Relaxed structures from a DFT study of Cu on In's site at the In core of the 30° Shockley partial in InP (F-43m)

They can include metastable forms and reference structures, such as a clean host or a free molecule. Learned potentials proposed many of the starting structures, and made any amorphous part.

The defect in the dipole's cell (CuIn287P288, charge +2), relaxed in r2SCAN:
576
Lattice="22.3452 -20.4671 0.9988 21.172 20.4671 -0.9253 0 0 16.707" pbc="T T T"
P 13.006 9.78 -0.396
P 27.515 9.783 -0.252
In 15.43 10.632 -0.279
In 29.914 10.636 -0.345
P 15.457 13.199 -0.27
P 17.897 6.388 -0.219
P 25.148 6.373 -0.176
In 20.314 7.228 -0.18
In 27.547 7.234 -0.23
P 20.284 9.784 -0.209
In 22.697 10.629 -0.201
P 22.697 13.185 -0.176
In 17.883 14.044 -0.19
In 25.103 14.035 -0.207
P 22.817 2.966 -0.083
In 17.973 3.836 -0.141
In 25.216 3.82 -0.095
P 17.947 16.606 -0.111
P 25.126 16.59 -0.132
In 20.376 17.468 -0.084
In 15.867 0.441 0.044
P 13.527 -0.48 0.141
P 20.561 -0.428 0.059
P 27.879 -0.432 0.112
In 22.968 0.415 0.06
P 18.305 -3.826 0.209
P 25.591 -3.837 0.226
In 20.713 -2.98 0.183
In 30.285 0.458 0.209
In 13.553 -3.034 0.29
In 28.008 -2.989 0.292
P 30.525 -7.245 0.411
P 32.972 -3.764 0.431
In 11.179 -6.564 0.475
In 32.939 -6.344 0.511
P 11.229 -4.05 0.487
P 8.742 -7.29 0.611
In 6.345 -3.01 0.726
In 35.41 -2.884 0.782
P 6.384 -0.447 0.859
P 35.426 -0.336 1.038
In 4.049 0.464 0.972
P 42.909 -0.437 1.065
In 40.51 0.423 1.117
P 4.404 2.997 1.228
In 6.858 3.825 1.297
P 6.92 6.381 1.419
In 35.884 3.925 1.465
P 35.979 6.464 1.532
P 9.972 -0.638 1.625
In 9.359 7.192 1.621
Cu 33.547 0.715 1.656
P 11.895 2.917 1.719
P 33.576 2.948 1.707
In 31.151 7.3 1.726
P 31.136 9.838 1.735
In 11.794 10.654 1.674
P 14.246 6.378 1.771
P 16.652 9.788 1.819
In 26.311 10.631 1.844
In 14.305 3.821 1.852
In 28.809 3.849 1.924
P 21.528 6.377 1.917
P 28.767 6.401 1.851
In 16.669 7.228 1.857
In 23.937 7.225 1.911
P 23.905 9.78 1.886
In 19.073 10.632 1.876
P 19.088 13.192 1.898
P 26.305 13.184 1.868
In 21.505 14.043 1.92
P 19.191 2.976 1.97
P 26.429 2.965 1.997
In 21.601 3.823 1.994
P 21.559 16.602 1.998
In 23.973 17.466 1.981
In 12.244 0.406 2.143
In 26.594 0.412 2.15
In 21.936 -16.618 2.22
P 16.963 -0.424 2.194
P 24.198 -0.442 2.155
P 31.659 -0.328 2.25
In 19.365 0.428 2.153
P 19.526 -17.486 2.255
P 22.006 -14.061 2.318
In 24.424 -13.21 2.331
In 22.002 -6.389 2.344
P 21.938 -3.834 2.276
In 17.11 -2.977 2.303
In 24.35 -2.995 2.295
In 17.213 -13.175 2.373
P 17.208 -10.626 2.412
P 24.449 -10.65 2.369
In 19.618 -9.783 2.367
In 26.87 -9.807 2.421
P 19.59 -7.23 2.356
P 26.869 -7.243 2.398
In 14.758 -6.396 2.441
P 14.715 -3.842 2.405
P 29.273 -3.823 2.392
In 31.678 -2.875 2.446
In 29.291 -6.39 2.477
In 9.962 -3.102 2.469
P 31.726 -10.698 2.571
In 12.378 -9.804 2.557
P 12.361 -7.259 2.601
P 34.159 -7.235 2.615
In 7.535 -6.44 2.708
In 36.585 -6.393 2.8
P 7.559 -3.889 2.765
In 7.815 0.425 2.793
P 36.633 -3.823 2.858
In 39.074 -2.99 2.971
P 2.953 -0.441 3.077
In 0.565 0.434 3.118
In 36.807 0.463 3.078
P 39.216 -0.426 3.156
P 8.134 2.923 3.37
P 37.094 2.995 3.499
In 34.774 7.285 3.633
In 10.593 3.716 3.746
In 32.37 3.932 3.699
P 10.585 6.301 3.732
P 32.365 6.469 3.794
In 13.002 7.202 3.842
P 13.006 9.778 3.781
In 29.926 10.662 3.834
In 27.553 7.245 3.939
P 27.526 9.797 3.925
In 15.428 10.634 3.895
P 15.45 13.204 3.898
P 15.532 2.969 3.978
P 30.022 2.997 4.01
In 17.957 3.818 4.041
P 17.89 6.376 3.959
P 25.155 6.38 4
In 20.308 7.224 3.998
P 20.286 9.783 3.968
In 22.699 10.634 3.976
P 22.712 13.194 4
In 17.876 14.043 3.982
In 25.122 14.052 3.97
P 25.184 16.614 4.044
In 30.166 0.439 4.148
P 22.824 2.97 4.093
In 25.22 3.826 4.074
P 17.933 16.607 4.054
In 20.359 17.464 4.09
P 20.603 -0.434 4.233
In 15.671 0.425 4.244
In 22.997 0.42 4.234
P 23.126 -17.478 4.305
In 18.325 -16.612 4.344
In 25.55 -16.617 4.322
P 27.797 -0.452 4.264
P 18.392 -14.055 4.447
P 25.626 -14.061 4.424
In 20.804 -13.201 4.41
P 23.214 -7.24 4.44
In 18.384 -6.389 4.447
P 18.327 -3.836 4.384
P 25.579 -3.845 4.401
In 20.729 -2.987 4.359
In 27.997 -3.005 4.443
P 13.229 -0.434 4.368
In 28.052 -13.219 4.498
P 28.087 -10.656 4.52
P 20.817 -10.643 4.453
In 16.006 -9.789 4.511
In 23.232 -9.798 4.453
P 15.98 -7.241 4.511
In 25.633 -6.405 4.472
In 13.48 -2.984 4.472
P 13.604 -10.646 4.609
In 30.514 -9.817 4.638
P 30.526 -7.241 4.584
P 32.966 -3.77 4.575
In 11.115 -6.352 4.662
In 32.944 -6.356 4.678
P 11.06 -3.763 4.68
P 8.736 -7.255 4.791
In 6.431 -3.004 4.896
In 35.411 -3.008 4.954
P 6.722 -0.443 4.986
In 4.274 0.423 5.117
P 42.835 -0.439 5.237
P 35.702 -0.439 5.252
In 40.445 0.437 5.258
P 4.439 2.977 5.395
In 6.881 3.808 5.454
In 35.974 3.922 5.606
P 6.93 6.371 5.582
In 33.52 0.666 5.673
P 35.977 6.458 5.711
P 33.553 3.15 5.845
In 9.363 7.192 5.79
In 11.794 10.652 5.85
P 11.845 2.883 5.926
In 31.148 7.285 5.887
P 31.137 9.827 5.907
In 14.278 3.79 6.041
P 14.233 6.355 5.953
P 28.762 6.401 6.028
In 16.658 7.217 6.032
P 16.647 9.781 5.992
In 26.308 10.626 6.02
P 19.196 2.976 6.144
In 28.803 3.852 6.075
P 21.53 6.377 6.092
In 23.937 7.224 6.085
P 23.903 9.778 6.062
In 19.068 10.629 6.051
P 19.087 13.192 6.069
P 26.298 13.177 6.051
In 21.504 14.045 6.091
In 23.976 17.477 6.139
P 26.426 2.968 6.174
In 21.605 3.823 6.168
P 21.562 16.606 6.163
P 16.98 -0.434 6.292
P 24.195 -0.442 6.346
P 31.388 -0.437 6.336
In 19.375 0.427 6.291
In 26.588 0.419 6.333
P 19.506 -17.48 6.422
In 21.923 -16.615 6.395
P 21.999 -14.058 6.493
In 17.215 -13.176 6.546
In 24.416 -13.203 6.508
P 24.444 -10.646 6.545
In 19.618 -9.785 6.546
P 19.588 -7.232 6.54
In 22.001 -6.391 6.525
P 14.715 -3.853 6.531
P 21.938 -3.835 6.462
In 17.108 -2.985 6.459
In 24.35 -2.996 6.474
P 17.206 -10.628 6.596
In 26.867 -9.809 6.6
P 26.862 -7.246 6.574
In 14.762 -6.405 6.597
P 29.253 -3.838 6.564
In 31.681 -2.995 6.619
In 12.109 0.4 6.564
P 31.727 -10.698 6.744
In 12.376 -9.813 6.687
P 12.362 -7.269 6.689
In 29.285 -6.407 6.653
P 34.159 -7.236 6.792
In 7.529 -6.453 6.901
In 9.928 -3.101 6.91
In 36.591 -6.415 6.985
P 7.529 -3.907 6.987
P 36.643 -3.842 7.053
In 39.089 -3.011 7.153
P 2.969 -0.426 7.166
In 0.568 0.435 7.236
In 7.678 0.441 7.218
P 39.28 -0.448 7.362
In 36.926 0.48 7.372
P 8.09 2.959 7.571
P 9.932 -0.629 7.735
P 37.1 3.014 7.69
In 34.777 7.31 7.811
In 10.561 3.736 7.942
P 10.575 6.315 7.911
In 32.335 3.948 7.961
P 32.368 6.476 7.97
In 12.997 7.205 8.018
P 13.006 9.78 7.957
In 29.915 10.632 8.011
P 17.897 6.389 8.134
In 27.545 7.234 8.119
P 20.283 9.784 8.143
P 27.515 9.782 8.104
In 15.432 10.629 8.073
P 15.458 13.198 8.082
In 25.102 14.035 8.147
P 15.561 2.973 8.152
P 30.002 3.005 8.187
In 17.973 3.836 8.213
P 25.147 6.374 8.179
In 20.314 7.228 8.173
In 22.696 10.629 8.152
P 22.696 13.186 8.176
In 17.886 14.04 8.161
P 17.95 16.605 8.238
P 25.125 16.59 8.22
P 22.817 2.966 8.272
In 25.214 3.821 8.254
In 20.38 17.469 8.268
P 27.808 -0.455 8.442
P 20.56 -0.429 8.415
In 15.867 0.441 8.399
In 22.966 0.415 8.416
In 30.161 0.472 8.401
P 23.128 -17.479 8.47
In 18.345 -16.605 8.527
In 25.556 -16.62 8.48
In 20.712 -2.982 8.536
P 13.527 -0.48 8.496
P 18.394 -14.051 8.624
P 25.627 -14.063 8.589
In 20.808 -13.199 8.589
P 20.82 -10.643 8.63
In 23.235 -9.798 8.633
P 23.218 -7.241 8.618
In 18.371 -6.383 8.625
P 18.305 -3.827 8.563
P 25.583 -3.844 8.578
In 13.552 -3.035 8.644
In 28.002 -3.011 8.628
In 28.058 -13.233 8.665
P 28.088 -10.666 8.695
In 15.993 -9.781 8.689
P 15.961 -7.229 8.692
In 25.636 -6.404 8.651
P 13.579 -10.612 8.784
In 30.514 -9.826 8.815
P 30.523 -7.247 8.762
In 11.178 -6.565 8.83
P 11.228 -4.051 8.842
P 32.965 -3.777 8.767
In 32.944 -6.373 8.859
P 8.742 -7.293 8.968
In 6.344 -3.01 9.08
In 35.416 -3.02 9.142
P 6.382 -0.447 9.211
In 4.046 0.464 9.321
P 42.906 -0.435 9.414
P 35.692 -0.443 9.452
In 40.511 0.434 9.459
P 4.402 2.997 9.58
In 6.857 3.825 9.649
In 35.985 3.94 9.806
P 6.919 6.381 9.772
P 35.98 6.469 9.883
P 9.97 -0.638 9.979
In 33.546 0.673 10.007
In 9.358 7.19 9.975
In 11.794 10.647 10.029
P 11.894 2.917 10.072
P 33.565 3.157 10.062
P 14.246 6.378 10.125
In 31.151 7.283 10.08
P 31.139 9.823 10.088
In 14.305 3.82 10.206
P 28.765 6.4 10.207
In 16.669 7.227 10.21
P 16.651 9.787 10.173
P 23.904 9.78 10.24
In 19.072 10.631 10.229
In 26.31 10.63 10.199
P 26.304 13.184 10.222
P 19.192 2.976 10.324
In 28.798 3.854 10.28
P 21.528 6.377 10.271
In 23.936 7.225 10.266
P 19.088 13.191 10.251
In 21.504 14.043 10.273
In 23.973 17.467 10.334
P 26.427 2.964 10.352
In 21.603 3.822 10.35
P 21.56 16.603 10.351
P 16.964 -0.425 10.549
P 24.201 -0.443 10.513
P 31.392 -0.438 10.544
In 12.243 0.406 10.497
In 19.368 0.428 10.511
In 26.593 0.416 10.518
P 19.518 -17.479 10.605
In 21.937 -16.617 10.571
P 21.939 -3.834 10.63
P 22.003 -14.06 10.67
In 17.222 -13.171 10.725
In 24.423 -13.212 10.684
P 24.446 -10.652 10.723
In 19.619 -9.784 10.72
P 19.589 -7.231 10.709
In 22.001 -6.39 10.698
P 29.251 -3.84 10.748
In 17.11 -2.978 10.656
In 24.351 -2.997 10.651
P 17.207 -10.625 10.765
In 26.868 -9.813 10.775
P 26.862 -7.248 10.752
In 14.757 -6.399 10.794
In 29.285 -6.412 10.834
P 14.715 -3.844 10.759
In 9.961 -3.103 10.823
In 31.678 -3.009 10.818
P 31.725 -10.699 10.925
In 12.379 -9.811 10.91
P 12.36 -7.266 10.954
P 34.16 -7.239 10.974
In 7.534 -6.44 11.062
P 7.557 -3.889 11.119
In 7.813 0.425 11.145
In 36.593 -6.419 11.166
P 36.643 -3.844 11.237
In 39.09 -3.012 11.33
P 2.954 -0.44 11.428
P 39.285 -0.447 11.532
In 0.567 0.436 11.47
In 36.934 0.487 11.586
P 8.133 2.923 11.723
P 37.104 3.023 11.881
In 34.787 7.277 12.004
In 10.592 3.716 12.099
P 10.584 6.3 12.086
P 13.005 9.777 12.137
In 32.338 3.941 12.195
P 32.37 6.467 12.158
In 13.001 7.201 12.196
In 29.927 10.657 12.186
P 15.532 2.969 12.332
P 17.889 6.376 12.312
In 27.552 7.242 12.302
P 20.284 9.783 12.322
P 27.526 9.794 12.279
In 15.429 10.629 12.252
In 22.698 10.634 12.329
P 15.452 13.197 12.265
In 17.879 14.036 12.34
In 25.121 14.053 12.323
P 22.828 2.969 12.448
P 30.004 2.996 12.377
In 17.957 3.818 12.394
In 25.224 3.825 12.438
P 25.155 6.378 12.355
In 20.307 7.224 12.352
P 22.711 13.194 12.353
P 17.938 16.599 12.418
P 25.184 16.614 12.397
In 20.363 17.461 12.447
P 27.807 -0.455 12.629
P 20.61 -0.433 12.589
In 15.67 0.424 12.597
In 23.007 0.42 12.599
In 30.164 0.465 12.631
P 23.123 -17.476 12.658
In 18.351 -16.6 12.711
In 25.549 -16.617 12.674
P 18.328 -3.836 12.738
In 20.73 -2.986 12.714
P 13.228 -0.435 12.721
P 25.625 -14.061 12.777
P 18.394 -14.046 12.805
In 20.809 -13.196 12.766
P 20.818 -10.64 12.807
In 23.234 -9.796 12.808
P 23.215 -7.238 12.794
In 18.384 -6.389 12.801
In 25.634 -6.404 12.83
P 25.58 -3.844 12.756
In 13.479 -2.985 12.825
In 27.999 -3.011 12.817
In 28.051 -13.22 12.852
P 28.087 -10.657 12.875
In 16.007 -9.791 12.868
P 15.98 -7.243 12.865
P 30.525 -7.243 12.942
P 13.605 -10.654 12.963
In 30.514 -9.82 12.994
In 11.115 -6.354 13.015
In 32.946 -6.367 13.041
P 11.059 -3.765 13.033
P 32.971 -3.773 12.954
P 8.736 -7.26 13.143
In 6.43 -3.003 13.249
In 35.424 -3.004 13.332
P 6.721 -0.443 13.339
In 4.274 0.424 13.471
P 42.858 -0.444 13.597
In 40.478 0.441 13.649
P 35.706 -0.437 13.653
P 4.439 2.977 13.747
In 6.88 3.809 13.807
P 6.93 6.371 13.935
In 35.989 3.926 14.022
P 35.982 6.463 14.082
In 9.362 7.192 14.144
In 11.793 10.655 14.206
In 33.581 0.669 14.345
P 11.844 2.883 14.279
P 33.571 3.159 14.279
P 14.232 6.355 14.307
In 31.149 7.284 14.264
P 16.647 9.779 14.349
P 31.137 9.825 14.26
In 14.277 3.79 14.394
P 21.529 6.377 14.445
P 28.765 6.395 14.385
In 16.658 7.215 14.387
In 23.937 7.224 14.441
P 23.903 9.778 14.415
In 19.069 10.628 14.406
In 26.308 10.626 14.373
P 19.088 13.19 14.428
P 26.298 13.178 14.403
In 21.505 14.043 14.446
P 19.197 2.976 14.496
P 26.433 2.963 14.534
In 21.605 3.823 14.522
In 28.812 3.845 14.483
P 21.563 16.604 14.52
In 23.976 17.476 14.494
P 16.98 -0.434 14.645
In 19.376 0.427 14.644
P 24.218 -0.438 14.707
P 31.395 -0.435 14.748
In 26.622 0.416 14.727
P 19.512 -17.475 14.79
In 21.928 -16.612 14.754
P 22.001 -14.056 14.848
P 21.942 -3.832 14.816
In 17.108 -2.985 14.812
In 24.354 -2.992 14.833
In 17.22 -13.172 14.912
In 24.418 -13.201 14.863
P 24.445 -10.644 14.899
In 19.62 -9.782 14.902
P 19.59 -7.229 14.894
P 26.863 -7.245 14.929
In 22.003 -6.388 14.88
P 14.715 -3.853 14.884
P 29.254 -3.835 14.929
In 12.108 0.4 14.917
P 17.209 -10.624 14.953
In 12.377 -9.814 15.042
In 26.868 -9.807 14.956
P 12.362 -7.27 15.041
In 14.762 -6.405 14.951
In 29.285 -6.404 15.014
In 31.685 -3.001 15.012
P 31.727 -10.698 15.099
P 34.157 -7.234 15.156
In 7.528 -6.453 15.252
In 36.587 -6.405 15.347
P 7.528 -3.907 15.339
In 9.928 -3.101 15.262
P 36.636 -3.838 15.429
In 39.083 -3.011 15.511
P 2.977 -0.428 15.523
In 0.578 0.435 15.599
In 7.677 0.441 15.572
P 39.289 -0.452 15.722
In 36.922 0.446 15.848
P 8.089 2.959 15.925
P 9.931 -0.629 16.088
P 37.109 3.004 16.085
In 34.77 7.318 16.184
In 10.561 3.736 16.295
P 10.575 6.315 16.264
P 32.368 6.477 16.336
In 32.377 3.942 16.448
In 12.997 7.206 16.372
P 15.561 2.974 16.505
P 30.028 2.988 16.558
P 23.132 -17.478 16.827
In 25.559 -16.619 16.835
In 18.336 -16.604 16.898
P 25.629 -14.063 16.943
In 20.81 -13.197 16.946
P 18.4 -14.05 16.985
In 28.059 -13.232 17.019
P 28.089 -10.665 17.049
P 20.823 -10.641 16.985
In 15.994 -9.777 17.046
In 23.238 -9.794 16.988
P 15.962 -7.225 17.046
P 23.223 -7.237 16.972
In 18.372 -6.38 16.979
In 25.64 -6.396 17.008
P 13.58 -10.604 17.14
In 30.514 -9.821 17.17
